Task: estimate the r2SCAN+rVV10 result for the reaction Zn-O-H* + LaCp3 → Zn-O-La(C5H5)2* + CpH (next cycle's ligand exchange; following O-H* + ZnMe2 → O-ZnMe* + CH4 and then O-ZnMe* + H2O → O-Zn(OH)* + CH4; the grafted Zn is bonded to one O and one OH of the surface) on α-cristobalite SiO2(101) with 4.9 single silanols per nm² (1.63 nm² cell).
Answer: highest occupied level of the slab (before the step, relative to vacuum) -7.45 eV and lowest unoccupied level of the slab (before the step, relative to vacuum) -1.85 eV

Task: estimate the r2SCAN+rVV10 result for the reaction Zn(C2H5)2(g) + NH2* → NH(ZnC2H5)* + C2H6(g) (exchange with a surface group; the two bonds swap partners) at a surface Al atom on otherwise clean AlN(10-10) surface (a neighbouring N bears H, 1.23 nm² cell) (remark: its k-points omit Γ, so the gap may be too wide).
Answer: highest occupied level of the slab (before the step, relative to vacuum) -5.49 eV, lowest unoccupied level of the slab (before the step, relative to vacuum) -2.34 eV, highest occupied level of the slab (after the step, with any gaseous product gone, relative to vacuum) -5.12 eV and lowest unoccupied level of the slab (after the step, with any gaseous product gone, relative to vacuum) -2.36 eV

Task: estimate the r2SCAN+rVV10 result for a neutral Ga atom on Si's site in 4H-SiC(11-20) with an adlayer of H (1.07 nm² cell) (remark: its k-points omit Γ, so the gap may be too wide).
Answer: highest occupied level of the slab (with Ga in the fifth atomic layer, relative to vacuum) -5.36 eV, lowest unoccupied level of the slab (with Ga in the fifth atomic layer, relative to vacuum) -5.22 eV, highest occupied level of the slab (with Ga in the top atomic layer, without that site's H, relative to vacuum) -5.32 eV and lowest unoccupied level of the slab (with Ga in the top atomic layer, without that site's H, relative to vacuum) -2.45 eV

Q: What does r2SCAN+rVV10 give for the etch step (*C)2(*CH)CH + HCl(g) → (*C)2(*CH)CCl + H2(g) (HCl replacing H) on (2×1)-reconstructed diamond(100), dimer atoms each terminated by one H (1.01 nm² cell) (remark: its k-points omit Γ, so the gap may be too wide)?
A: The highest occupied level of the slab (before the step, relative to vacuum) is -4.66 eV, the lowest unoccupied level of the slab (before the step, relative to vacuum) is -0.30 eV and the highest occupied level of the slab (after the step, with any gaseous product gone, relative to vacuum) is -5.06 eV.